peracetic acid oxidation of the Ge–Ge bond of the Ge model cluster GeH(GeH$_{3}$)$_{2}$–GeH$_{3}$ in water, concerted oxidation with 3 additional explicit waters, etchant concentration 1 mol L⁻¹ by ωB97M-V/SMD//B3LYP-D4 (remark: this method missed its lab check; probably too high, as this functional overestimates saddles with a long O-O bond) -> ΔG‡ relative to separated reactants for 2 Ge-O bonds forming, Ge-Ge bond breaking, O-O bond breaking and H transfer, 25 °C 147.5 kJ/mol
Si–H oxidation in Si(SiH$_{3}$)$_{3}$–H (Si cluster model) by CH3CO3H(aq), concerted oxidation with 3 additional explicit waters, etchant concentration 1 mol L⁻¹ by r2SCAN-D4/SMD//B3LYP-D4 (remark: this method missed its lab check) -> free-energy barrier relative to infinitely separated reactants, Si-O forms, H-O forms, Si-H breaks, O-O breaks, H transfer, 25 °C 95.1 kJ/mol
aqueous cleavage of the Ge-O bond of Ge(GeH3)3-OGeH3 (a cluster model of germanium's native oxide) by H2O2 (keeping its O-O bond), 3 extra explicit H2O, [etchant] = 1 M, direct route, no adduct by ωB97M-V/SMD//B3LYP-D4 (remark: this method missed its lab check; no saddle was found, so a constrained structure stands in for it) -> Gibbs energy of the transition state relative to the separated reactants (Ge-O forms and Ge-O breaks, 25 °C) 107.9 kJ/mol
aqueous cleavage of the Sn-O bond of Sn(OH)3-OIn(OH)2(H2O) (a cluster model of an oxide of In, Ga, Zn or Sn, such as IGZO or ITO) by water, +3 explicit H2O, pure H2O, hydrolysis by ωB97M-V/C-PCM//B3LYP-D4 (remark: this method missed its lab check; includes the metal's uptake of water; the metal may hold too few waters; forms with a further bridge, which can be much lower, were left out) -> ΔG‡ (Sn–O cleavage, 25 °C, vs. separated reactants) -64.5 kJ/mol, product-complex free energy at 25 °C, referenced to the free reactants -73.0 kJ/mol